Calculated properties

Compound  Symmetry  Method  Result
tetragonal Mg2In9Ga  P4/mmm, tetragonal  DFT-r2SCAN  atomic volume 24 Å3/atom
orthorhombic Nb8Al  Fmmm, orthorhombic  DFT-r2SCAN  plasma energy 3.69 eV; √⟨v_F²⟩ 3.14 ×10⁵ m/s; interconnect figure of merit ρλ 12.2 ×10⁻¹⁶ Ω m²; ωp,min 3.22 eV; max. plasma freq. 3.92 eV; figure of merit ρλ along the optimal transport axis 11.0 ×10⁻¹⁶ Ω m²
MgNbF6  C2/m  DFT-r2SCAN  ⟨μ_spin(Nb)⟩ including induced moments 1 μB
tetragonal SrAu2Si2  I4/mmm, tetragonal  DFT-r2SCAN  mean net atomic charge of Sr from Bader analysis 1.41 e; mean net atomic charge of Au from Bader analysis -0.83 e; mean net atomic charge of Si from Bader analysis 0.12 e